Calculated properties

formula	space group	case	functional	remark	result
methyl-terminated OSG (SiCOH) with Me/Si ≈ 0.33 (Si30C10O55H30 cell)	-	one Ne atom, most stable site in a single supercell, center 2.41 Å from the nearest unperturbed host atom, shortest guest–host distance d(Ne–H) = 2.53 Å	r2SCAN on r2SCAN+rVV10 geometries	not checked against measurements; the glass is a bond-switching model	E(host + dissolved gas) − E(host) − E(free gas) -0.06 eV
tantalum hemicarbide	P-3m1	Mo-on-Ta substitution (Mo_Ta), element-rich limits at μi = μi(pure element) or where a vacancy formation energy reaches zero, other compounds neglected	RPBE on r2SCAN geometries	not checked against measurements	defect formation energy of dissolved Mo, Ta-rich chemical potentials, bulk Mo reference 0.79 eV; defect formation energy of dissolved Mo, C-rich chemical potentials, bulk Mo reference -0.20 eV